Computed values

We ran DFT-r2SCAN on Sr₂TaNO₃ (#63) (-3.6% biaxial strain parallel to (010), zero out-of-plane strain) and found that its calculated band-gap energy is 1.26 eV.